Simulation summary

| Formula | Space group | Method | Calculated VBM–CBM gap [eV] |
|---|---|---|---|
| NaAg2YCl6 | R-3 | DFT-PBEsol | 3.1 |